Simulation summary

With r2SCAN meta-GGA, we obtain for Hf3 In1 Ni3 Pt9 (space group P-6m2) a formation energy per atom of -0.85 eV per atom. Calculations on wulfenite (lead molybdate) (space group I4_1/a) with HSE06 hybrid DFT yield a formation energy per atom of -1.78 eV per atom. As measured, PbMoO4 (I41/a) has a formation enthalpy of -1051.9 kJ/mol (wulfenite, 298.15 K). With r2SCAN meta-GGA, we obtain for Co3 Ge1 Si2 (space group P2_1) a formation energy per atom of -0.31 eV per atom. Calculations on Cu2 O4 Sr1 (space group Cmmm) with HSE06 hybrid DFT yield a formation energy per atom of -1.23 eV per atom. With r2SCAN meta-GGA, we obtain for B1 O1 Ti3 (space group Pmn2_1) (spin-unpolarized) a formation energy per atom of -1.55 eV per atom. With r2SCAN meta-GGA, we obtain for TiIrGe (space group F-43m) a formation energy per atom of -0.74 eV per atom. With r2SCAN meta-GGA, we obtain for Ni3 Si5 Tm2 (space group Ibam) a formation energy per atom of -0.81 eV per atom. With r²SCAN+D4, we obtain for Bi6Mo2O15 (space group C2) a formation energy per atom of -1.62 eV per atom. Calculations on La2O2Se (space group P-3m1) with r2SCAN meta-GGA yield a formation energy per atom of -3.40 eV per atom. Calculations on Gd1 O16 W1 Zr6 (space group I422) with r2SCAN meta-GGA yield a formation energy per atom of -3.49 eV per atom. With r2SCAN meta-GGA, we obtain for Pd4 Ru1 V3 (space group Pmmm) a formation energy per atom of -0.25 eV per atom. With r²SCAN+rVV10, we obtain for ZnPd3F8 (space group Cmmm) a formation energy per atom of -1.70 eV per atom. With r²SCAN+U, we obtain for Al6 Co2 Mg1 O12 (space group I4_1/amd) a formation energy per atom of -3.00 eV per atom. Calculations on ordered Sn0.125Ge0.125Si0.75 (space group R3m) with HSE06 hybrid DFT yield a formation energy per atom of 0.08 eV per atom. With r2SCAN meta-GGA, we obtain for Al1 F12 Rb3 Sc2 (space group P-1) a formation energy per atom of -3.82 eV per atom. With r2SCAN meta-GGA, we obtain for NiAs-type NiTe (space group P63/mmc) a formation energy per atom of -0.15 eV per atom. Measurements on it find a formation enthalpy of -8.52 kcal/mol (NiAs type, 298 K). With r²SCAN+rVV10, we obtain for Sc2Se3 (space group Fddd) a formation energy per atom of -1.97 eV per atom. With r2SCAN meta-GGA, we obtain for Ni2 Pt1 (space group Immm) a formation energy per atom of -0.09 eV per atom. Calculations on Li3CuO2 (space group P42/mcm) with r2SCAN meta-GGA yield a formation energy per atom of -1.61 eV per atom. With r²SCAN+rVV10, we obtain for ordered Ge0.125Si0.875 (space group I2_13) a formation energy per atom of 0.00 eV per atom. Calculations on Cs1 O3 Sb1 (space group R-3) with r2SCAN meta-GGA yield a formation energy per atom of -1.71 eV per atom. Calculations on Mo7 Nb3 (space group C2/m) with r2SCAN meta-GGA yield a formation energy per atom of -0.10 eV per atom. With HSE06 hybrid DFT, we obtain for Cs3K(SO4)Te (space group Pmc21) a formation energy per atom of -1.69 eV per atom. With r2SCAN meta-GGA, we obtain for S8 Sb4 V1 (space group I-4m2) a formation energy per atom of -0.38 eV per atom.